Task: estimate the HSE06 result for a neutral Rh-on-Nb antisite (RhNb) (next to 2 Nb, 2 Rh and 4 Ta) in Ta₂Nb₅Rh intermetallic (I4/mmm) (32-atom cell, from the pure elements) (remark: doubtful: it includes the strain energy of another functional's geometry).
Answer: formation energy -0.67 eV

Q: What does HSE06 give for a neutral vacancy on the Hg sublattice (VHg) (site 1 of 2) in magnesium cadmium mercury telluride (MgCd₂Hg₂Te₅) (Cm) (30-atom cell, from the pure elements) (remark: doubtful: it includes the strain energy of another functional's geometry)?
A: The formation energy is 2.82 eV.

Q: What does PBEsol give for a neutral vacancy on the N sublattice (VN) in barium ruthenium nitride (Ba₃RuN₃) (P6₃/m) (28-atom cell, from the pure elements)?
A: The formation energy is 1.66 eV.

Task: estimate the BEEF-vdW result for a neutral vacancy on the Sb sublattice (VSb) (next to 10 Ti) in titanium palladium antimonide (Ti₁₀PdSb₅) (C2) (32-atom cell, from the pure elements) (remark: doubtful: it includes the strain energy of another functional's geometry).
Answer: formation energy 3.79 eV

Task: estimate the OFR2 result for a neutral native As interstitial (Asᵢ) in La₂Ir₄GeAs₃ (P4̄m2) (30-atom cell, from the pure elements) (remark: doubtful: it includes the strain energy of another functional's geometry).
Answer: formation energy 2.91 eV

Task: estimate the r2SCAN+rVV10 result for a neutral V vacancy (next to 1 S and 5 Se) in Mo2V2S5Se3 (Pm) (24-atom cell, from the pure elements) (remark: doubtful: it includes the strain energy of another functional's geometry).
Answer: formation energy 4.45 eV

Q: What does AM05 give for a neutral As-on-In antisite in InGa2As3 (Pmm2) (24-atom cell, from the pure elements) (remark: doubtful: it includes the strain energy of another functional's geometry)?
A: The formation energy is 1.61 eV.

Task: estimate the PBEsol result for a neutral O vacancy (next to 1 Si) in HfSn2SiO8 (Immm) (24-atom cell, from the pure elements).
Answer: formation energy 3.82 eV

Task: estimate the HSE06 result for a neutral Rh-on-Sb antisite in Nb2Rh2InSb (I-42d) (24-atom cell, from the pure elements) (remark: doubtful: it includes the strain energy of another functional's geometry).
Answer: formation energy 4.26 eV

Q: What does HSE06 give for a neutral vacancy on the C sublattice (VC) (site 4 of 4) in titanium niobium aluminum carbide (Ti₅NbAl₂C₄) (P3m1) (48-atom cell, from the pure elements) (remark: doubtful: it includes the strain energy of another functional's geometry)?
A: The formation energy is 2.66 eV.

Task: estimate the r2SCAN result for a neutral Hf vacancy (site 5 of 6) in Hf6NbC4N3 (Cm) (42-atom cell, from the pure elements) (remark: doubtful: the cells may differ in a second way, such as a distortion that only some of them made, so their differences needn't come from the stated change).
Answer: formation energy 5.37 eV

Task: estimate the OFR2 result for a neutral vacancy on the W sublattice (VW) in Nb₆WAl intermetallic (Pm3̄) (32-atom cell, from the pure elements) (remark: doubtful: it includes the strain energy of another functional's geometry).
Answer: formation energy 3.07 eV

Q: What does vdW-DF2 give for a neutral native Sr interstitial (Srᵢ) in cesium strontium cadmium chloride (Cs₂SrCdCl₆) (Fm3̄m) (30-atom cell, from the pure elements) (remark: doubtful: it includes the strain energy of another functional's geometry)?
A: The formation energy is 2.22 eV.

Task: estimate the r2SCAN+SOC result for a neutral Pt-on-Si antisite (PtSi) in zirconium platinum silicide (Zr₂PtSi₂) (Immm) (35-atom cell, from the pure elements) (remark: doubtful: it includes the strain energy of another functional's geometry).
Answer: formation energy 0.43 eV

Task: estimate the HSE06 result for a neutral Zr-on-In antisite (ZrIn) in Zr₄InSiC₂ (P6̄m2) (32-atom cell, from the pure elements) (remark: doubtful: it includes the strain energy of another functional's geometry).
Answer: formation energy 1.56 eV

Q: What does PBEsol give for a neutral vacancy on the Fe sublattice (VFe) in YFe₄Ni₈ intermetallic (C2/m) (26-atom cell, from the pure elements) (remark: doubtful: it relaxed to a cell whose proportions differ from the given one's by over 8%)?
A: The formation energy is 1.39 eV.